First-principles data

Task: estimate the r²SCAN result for the (10-10) surface of Sm3FeAlS7 (P63) (ending in half a plane of Fe over 2 S) (remark: 4f levels left out).
Answer: isotropic surface stress f (tensile positive) -0.4 N/m

Q: What does r²SCAN with HSE06 band edges give for the Al self-interstitial in tetragonal AlF₃ (P4/nmm, #129)?
A: The trap level E_t − E_v (3+/2+) is 5.21 eV, the trap depth E_c − E_t (3+/2+) is 4.82 eV, the trap level E_t − E_v (2+/1+) is 5.42 eV, the trap depth E_c − E_t (2+/1+) is 4.61 eV, the trap level E_t − E_v (1+/0) is 7.99 eV and the trap depth E_c − E_t (1+/0) is 2.04 eV.

Task: estimate the r²SCAN with HSE06 band edges result for Sm on the Mg site in orthorhombic Mg₂GeO₄ (Imma, #74) (4e position (0, 0.25, 0.64), grown under conditions most conducive to this defect).
Answer: formation energy with the Fermi level at midgap 0.87 eV

Q: What does r²SCAN+U give for a random alloy of Ca0.875Y0.125VO3 (Pnma)?
A: The average sphere-integrated spin moment magnitude per V atom is 0.85 Bohr magnetons.

Q: What does HSE06 give for N on the O site in anatase (TiO₂) (remark: shallow levels aren't counted)?
A: The most negative stable charge state is -1 e.

Q: What does r²SCAN+rVV10 with HSE06 band edges give for O on the Sb site in cubic Al₃InSb₄ (P4̄3m, #215)?
A: The trap level E_t − E_v (1+/1-) is 0.40 eV and the trap depth E_c − E_t (1+/1-) is 1.11 eV.

Task: estimate the r²SCAN with HSE06 band edges result for Si on the Ga site in monoclinic Ga₂Ca₃N₄ (C2/c, #15) (in the growth environment that most promotes this defect).
Answer: formation energy with the Fermi level at midgap 0.50 eV

Q: What does r²SCAN give for P on Si's site next to interstitial H in diamond cubic Si (Fd-3m)?
A: The complex binding energy (energy cost of separating the pair) for P_{Si}• + Hᵢ• -> (P_{Si}–Hᵢ)•• is -0.35 eV and the complex binding energy (energy cost of separating the pair) for P_{Si}• + Hᵢ′ -> (P_{Si}–Hᵢ)× is 0.90 eV.

Task: estimate the r²SCAN result for the Ge–Pt exchange defect in monoclinic Pt₄Y₃Ge₆ (P2₁/m, #11) (charge: 0).
Answer: E_f (close antisite pair) 1.02 eV

Q: What does r²SCAN give for the (100) surface of ScTaRu2 (P4/mmm) (ending in half a plane of Ru over ScTa)?
A: The specific surface energy is 2.6 J/m^2.

Q: What does r²SCAN give for a randomly mixed alloy of SrHf₀.₅Zr₀.₅O₃ (I4/mcm, #140) (remark: The cell didn't keep the structure that is given, since the atoms of one kind of site moved 0.35 Å together, so its values are those of a distorted form)?
A: The atomic volume is 14 Å3/atom.

Task: estimate the r²SCAN with HSE06 band edges result for interstitial H in trigonal NbBaSbO₆ (P3̄1c, #163) (in the growth environment that most promotes this defect) (remark: further charges may be stable).
Answer: E_form at the VBM (q = +1) -2.53 eV, E_form at the VBM (q = 0) 1.02 eV and E_form at the VBM (q = -1) 5.33 eV

Q: What does r²SCAN give for the (100) facet of monoclinic La₃BCCl₃ (P2₁/m, #11) (terminated by Cl over Cl and La)?
A: The isotropic surface stress f (tensile positive) is 0.3 N/m.

Q: What does r²SCAN with HSE06 band edges give for O on N's site in Ca3Al2N4 (C2/c) (site 8f at 0.16 0.07 0.58, in the growth that favours it most)?
A: The E_form at the VBM (q = +1) is -1.30 eV, the E_form at the VBM (q = 0) is 2.39 eV and the E_form at the VBM (q = -1) is 6.88 eV.

Task: estimate the r²SCAN result for the (010) facet of triclinic CuGeF₆ (P1̄, #2) (terminated by F over 2 F).
Answer: local moment on the copper atoms nearest the surface 0.79 Bohr magnetons

Task: estimate the r²SCAN+rVV10 with HSE06 band edges result for the Tl self-interstitial in triclinic Tl₂SiS₃ (P1̄, #2) (in the growth environment that most promotes this defect).
Answer: E_form at the VBM (q = +1) -0.43 eV, E_form at the VBM (q = 0) 2.08 eV and E_form at the VBM (q = -1) 4.82 eV